We ran hybrid DFT (HSE06) on a Mg-for-Ga substitution complexed with a Be-for-Ga substitution in beta-Ga₂O₃ (lowest-energy configuration for each charge state) (remark: not checked against measurements) and found that its lowest principal value of the force dipole tensor at defect charge q = 0 (positive when it dilates the crystal) is -1.4 eV, its median of the three elastic dipole tensor eigenvalues for the defect with charge 0 (positive when the crystal tends to expand) is 0.3 eV and its highest principal component of the elastic dipole tensor, P_max (charge state 0, positive for expansion of the host) is 2.6 eV.
We ran hybrid DFT (HSE06) on Cd on Ga's site next to F on N's site in wurtzite GaN (P63mc) (in its lowest form at each charge) (remark: not checked against measurements) and found that its minimum principal component of the elastic dipole tensor, charge state +1, Fermi level at the valence band maximum (positive for expansion) is 13.5 eV, its elastic dipole tensor, middle principal component, q = +1, E_F at VBM, positive if the defect expands the lattice is 15.8 eV and its maximum principal elastic dipole, charge +1, E_F − E_VBM = 0 (positive for expansion) is 17.1 eV.